First-principles data

amorphous Ga-Zn mixed oxide with a molar Ga-to-Zn ratio of 1:2, O atom (of a hydroxyl; neighbours Ga at 1.99 Å (which has 3 O), Zn at 2.01 Å (4 O), Zn at 2.08 Å (4 O); H at 1.033 Å; 1.03 Å from the defect) at interstitial H (charge -1; as a hydroxyl; nearest metals Ga at 2.4 Å, Zn at 2.5 Å, Zn at 2.5 Å, Zn at 2.7 Å and Zn at 2.7 Å); LAK ΔSCF on r2SCAN geometries (remark: a learned potential made the glass; metals trap two of the electrons, and in HSE06 such forms are almost never as stable as charge +1; includes a lasting rearrangement of the glass; without the cell's charged background, about 0.2 eV higher per unit of positive charge); XPS chemical shift ΔE_b of the O 1s level relative to its mean in the defect-free film 1.07 eV
interface model of orthorhombic Hf0.5Zr0.5O2(100) on a-SiO2, O atom (bonded to 2 Zr at 2.11 to 2.24 Å and 2 Hf at 2.15 to 2.17 Å; 2.5 Å from the defect's centre; 5.2 Å into the orthorhombic Hf0.5Zr0.5O2 from the interface) at an O vacancy (charge -2; 4.5 Å into the orthorhombic Hf0.5Zr0.5O2 from the interface) in a stack; PBEsol ΔSCF on HSE06 geometries (remark: atoms' shifts narrowly missed their lab check; one small model of the interface; the alloy is an ordered stand-in); ΔE_B(O 1s) relative to the mean defect-free o-Hf0.5Zr0.5O2 line 0.21 eV; initial-state (ground-state) contribution to the O 1s CLS vs. the mean line in pristine orthorhombic Hf0.5Zr0.5O2 0.27 eV; core-hole screening contribution to the O 1s BE shift, referenced to the average over interior sites of defect-free o-Hf0.5Zr0.5O2 -0.06 eV
zircon-type HfSiO4, La_Hf-P_Si associate, charge 0, atom: O with 1 P at 1.53 Å, 1 Hf at 2.24 Å and 1 La at 2.51 Å, 1.5 Å from the defect; r2SCAN ΔSCF (remark: such values missed their lab check); O 1s core-level binding energy shift from the defect-free crystal 0.87 eV; initial-state component of the oxygen 1s XPS chemical shift, referenced to the defect-free host 0.67 eV; final-state contribution to the O 1s core-level shift relative to the perfect crystal 0.20 eV
amorphous form of In2O3, O atom (of a hydroxyl; neighbours In at 2.28 Å (which has 7 O), In at 2.35 Å (6 O), In at 2.58 Å (4 O); H at 0.967 Å; 0.97 Å from the defect) at interstitial H (charge -1; as a hydroxyl; nearest metals In at 2.6 Å, In at 2.7 Å, In at 2.7 Å, In at 2.9 Å and In at 2.9 Å); HSE06 ΔSCF on r2SCAN geometries (remark: a learned potential made the glass; metals trap two of the electrons, and in HSE06 such forms are almost never as stable as charge +1; includes a lasting rearrangement of the glass; without the cell's charged background, about 0.2 eV higher per unit of positive charge); XPS chemical shift ΔE_b of the O 1s level relative to its mean in the defect-free film 0.73 eV
hydroxylated monoclinic HfO2(-111) slab carrying 2.3 terminal OH groups, 2.3 bridging OH groups and 2.3 H2O molecules per square nanometer of surface, O atom (in C9H21O3Ti; bonded to C and Ti, and to Hf of the surface) of the adsorbed product of the step O-H* + Ti(OiPr)4 → O-Ti(OiPr)3* + iPrOH, θ = 0.76 nm⁻²; r2SCAN ΔSCF on r2SCAN+rVV10 geometries (remark: not checked against measurements; the product may have lower forms); O 1s binding energy shift referenced to the O bonded to C and Ti in gas-phase TTIP -0.47 eV; initial-state part of the O 1s shift (relative to O bonded to C and Ti in gaseous Ti(OiPr)4) 0.52 eV; final-state (screening) part of the O 1s shift (relative to O bonded to C and Ti in gaseous Ti(OiPr)4) -0.99 eV
Al2O3 on GaN(0001), O atom (bonded to 3 Al at 1.72 to 1.91 Å; 4.0 Å from the defect's centre; 3.4 Å into the amorphous Al2O3 from the interface at the N face (000-1) of GaN) at interstitial H (charge -1; 5.2 Å into the amorphous Al2O3 from the interface at the Ga face (0001) of GaN) in a stack; PBEsol ΔSCF on HSE06 geometries (remark: atoms' shifts narrowly missed their lab check; one small model of the interface; the glass has partly ordered; atoms move off their sites); O 1s binding energy shift with respect to the same atom without the defect -1.21 eV; O 1s chemical shift due to initial-state effects, relative to the same atom in the defect-free system -1.25 eV; core-hole screening contribution to the O 1s shift with respect to the same atom in the absence of the defect 0.04 eV
amorphous In-Ga oxide (In:Ga = 1:2), O atom (neighbours Ga at 1.86 Å (which has 4 O), Ga at 1.87 Å (5 O), Ga at 1.91 Å (4 O); 3.06 Å from the defect) at an O vacancy (charge +2; the missing O was bonded to 2 Ga; nearest metals Ga at 1.9 Å, Ga at 2.7 Å, Ga at 2.8 Å, In at 2.8 Å and Ga at 3.1 Å); LAK ΔSCF on r2SCAN geometries (remark: not checked against measurements; a learned potential made the glass; without the cell's charged background, about 0.2 eV higher per unit of positive charge); XPS chemical shift ΔE_b of the O 1s level relative to its mean in the defect-free film 0.55 eV
HfO2/SiO2 on Si(001), O atom (bonded to 2 Si at 1.65 to 1.66 Å with an angle of 142°; 5.8 Å from the defect's centre; 0.1 Å into the Si from the Si/SiO2 interface at the channel's upper face) at interstitial H (charge 0; spin moment 1 μB; 1.4 Å into the amorphous SiO2 from the Si/SiO2 interface at the channel's upper face) in a stack; PBEsol ΔSCF on HSE06 geometries (remark: atoms' shifts narrowly missed their lab check; one small model of the interface; the mean of any spin-split line; includes this model's interface dipole); O 1s core-level shift relative to the mean binding energy inside the defect-free amorphous SiO2 on the channel's upper face -1.01 eV